Simulation summary

InGaZnO<sub>4</sub> with an amorphous structure, In atom (bonded to 6 O; 2.44 Å from the defect) at interstitial H (charge +1; as a hydroxyl; nearest metals In at 2.4 Å, Zn at 2.5 Å, Zn at 2.6 Å, In at 2.6 Å and Ga at 2.7 Å)
functional: HSE06 on r2SCAN geometries
remark: such values missed their lab check, which had only other elements; a learned potential made the glass
quadrupole coupling C_Q of ¹¹⁵In: -189 MHz

amorphous oxide with a metal composition of In:Ga:Zn = 5:1:6, In atom (bonded to 6 O; to 5 O without the defect; 3.46 Å from the defect) at interstitial H (charge -1; as a hydroxyl; nearest metals Zn at 2.4 Å, Zn at 2.5 Å, Zn at 2.5 Å, Ga at 2.7 Å and In at 2.8 Å)
functional: HSE06 on r2SCAN geometries
remark: such values missed their lab check, which had only other elements; a learned potential made the glass; it may ionize in a larger cell; metals trap two of the electrons, and in HSE06 such forms are almost never as stable as charge +1; includes a lasting rearrangement of the glass
quadrupole coupling C_Q of ¹¹⁵In: 273 MHz

In<sub>2</sub>O<sub>3</sub> with an amorphous structure, In atom (bonded to 6 O; 2.95 Å from the defect) at interstitial H (charge +1; as a hydroxyl; nearest metals In at 2.5 Å, In at 2.6 Å, In at 2.9 Å, In at 3.1 Å and In at 3.3 Å)
functional: LAK on r2SCAN geometries
remark: such values missed their lab check, which had only other elements; a learned potential made the glass; the structure isn't a minimum in HSE06
quadrupole coupling C_Q of ¹¹⁵In: -140 MHz

amorphous In-Ga-Zn oxide (In:Ga:Zn = 3:1:2), In atom (bonded to 5 O and 1 H; to 5 O without the defect; 2.10 Å from the defect) at interstitial H (charge -1; as H on metal; nearest metals Zn at 1.6 Å, In at 2.1 Å, Zn at 2.6 Å, Zn at 2.7 Å and Zn at 3.1 Å)
functional: LAK on r2SCAN geometries
remark: such values missed their lab check, which had only other elements; a learned potential made the glass; usually not the lowest form at this charge
quadrupole coupling C_Q of ¹¹⁵In: -112 MHz

amorphous oxide with a metal composition of In:Ga:Zn = 4:1:1, In atom (bonded to 6 O; 3.17 Å from the defect) at interstitial H (charge -1; as a hydroxyl; nearest metals Ga at 2.4 Å, In at 2.6 Å, In at 2.7 Å, In at 2.8 Å and In at 3.2 Å)
functional: LAK on r2SCAN geometries
remark: such values missed their lab check, which had only other elements; a learned potential made the glass; metals trap two of the electrons, and in HSE06 such forms are almost never as stable as charge +1; includes a lasting rearrangement of the glass
quadrupole coupling C_Q of ¹¹⁵In: -279 MHz

indium zinc oxide (amorphous, 5 In per 1 Zn), In atom (bonded to 6 O at 2.03 to 2.30 Å), no defects, quench #1
functional: r²SCAN
remark: such values missed their lab check, which had only other elements; a learned potential made the glass
quadrupole coupling C_Q of ¹¹⁵In: -262 MHz
field-gradient asymmetry η: 0.17

amorphous oxide with a metal composition of In:Ga:Zn = 2:2:1, In atom (bonded to 6 O at 2.07 to 2.49 Å), no defects, quench #8
functional: LAK on r2SCAN geometries
remark: such values missed their lab check, which had only other elements; a learned potential made the glass
quadrupole coupling C_Q of ¹¹⁵In: -280 MHz

indium zinc oxide (amorphous, 1 In per 1 Zn), In atom (bonded to 4 O; to 5 O without the defect; 2.38 Å from the defect) at an O vacancy (charge 0; the missing O was bonded to 3 In and 1 Zn; nearest metals In at 2.0 Å, In at 2.4 Å, Zn at 2.6 Å, In at 2.8 Å and Zn at 3.4 Å)
functional: r²SCAN
remark: such values missed their lab check, which had only other elements; a learned potential made the glass
quadrupole coupling C_Q of ¹¹⁵In: 161 MHz
field-gradient asymmetry η: 0.55

amorphous In-Ga-Zn oxide (In:Ga:Zn = 4:2:3), In atom (bonded to 6 O at 2.05 to 2.26 Å), defect-free, quenched sample 2
functional: HSE06 on r2SCAN geometries
remark: such values missed their lab check, which had only other elements; a learned potential made the glass
quadrupole coupling C_Q of ¹¹⁵In: -129 MHz

amorphous oxide with a metal composition of In:Ga:Zn = 2:1:1, In atom (bonded to 5 O; 3.50 Å from the defect) at an O vacancy (charge +2; the missing O was bonded to 2 In, 1 Ga and 1 Zn; nearest metals In at 2.1 Å, Zn at 2.4 Å, Ga at 2.4 Å, In at 2.7 Å and In at 3.5 Å)
functional: LAK on r2SCAN geometries
remark: such values missed their lab check, which had only other elements; a learned potential made the glass; the structure isn't a minimum in HSE06
quadrupole coupling C_Q of ¹¹⁵In: -312 MHz

indium gallium oxide (amorphous, 1 In per 2 Ga), In atom (bonded to 5 O at 2.06 to 2.34 Å), no defects, quench #1
functional: HSE06 on r2SCAN geometries
remark: such values missed their lab check, which had only other elements; a learned potential made the glass
quadrupole coupling C_Q of ¹¹⁵In: -180 MHz

amorphous oxide with a metal composition of In:Ga:Zn = 3:1:1, In atom (bonded to 5 O and 1 H; to 5 O without the defect; 2.17 Å from the defect) at interstitial H (charge -1; as H on metal; nearest metals In at 1.8 Å, In at 2.2 Å, Ga at 2.9 Å, In at 3.0 Å and Zn at 3.7 Å)
functional: r²SCAN
remark: such values missed their lab check, which had only other elements; a learned potential made the glass; usually not the lowest form at this charge; includes a lasting rearrangement of the glass; the sign means little, as η is near 1
quadrupole coupling C_Q of ¹¹⁵In: 294 MHz
field-gradient asymmetry η: 1

amorphous In-Ga oxide (In:Ga = 3:1), In atom (bonded to 5 O at 2.02 to 2.25 Å), defect-free, quenched sample 3
functional: r2SCAN with semicore states
remark: such values missed their lab check, which had only other elements; a learned potential made the glass; the sign means little, as η is near 1
quadrupole coupling C_Q of ¹¹⁵In: 284 MHz

amorphous oxide with a metal composition of In:Ga:Zn = 10:1:1, In atom (bonded to 6 O; 3.43 Å from the defect) at an O vacancy (charge 0; the missing O was bonded to 2 In and 1 Zn; nearest metals In at 1.7 Å, In at 1.9 Å, Zn at 2.1 Å, In at 3.4 Å and In at 3.5 Å)
functional: HSE06 on r2SCAN geometries
remark: such values missed their lab check, which had only other elements; a learned potential made the glass; it may ionize in a larger cell
quadrupole coupling C_Q of ¹¹⁵In: -288 MHz

indium gallium oxide (amorphous, 2 In per 1 Ga), In atom (neighbours O at 2.15, 2.16, 2.22, 2.33, 2.38 and 2.63 Å; H at 1.82 Å; nearest metal Ga at 3.12 Å; 1.82 Å from the defect) at an O vacancy holding one H (charge +1; as H on metal; the missing O was bonded to 2 In and 1 Ga; nearest metals In at 2.0 Å, In at 2.1 Å, Ga at 2.8 Å, In at 3.1 Å and Ga at 3.2 Å)
functional: r²SCAN
remark: such values missed their lab check, which had only other elements; a learned potential made the glass; includes a lasting rearrangement of the glass
quadrupole coupling C_Q of ¹¹⁵In: -253 MHz
field-gradient asymmetry η: 0.68